Computed values

* trigonal CN2Ta6 (P-3m1), neutral V_Ta (site 2 of 3), 36 atoms/cell: DFT (r2SCAN) density of states within about 0.4 eV of the Fermi level 0.387 states/eV per atom
* orthorhombic Co2Cu2MgY (Imm2): DFT (LDA) density of states within about 0.4 eV of the Fermi level 0.792 states/eV per atom, spin polarisation near the Fermi level -29.87 %, largest spin moment on one atom 0.871 μB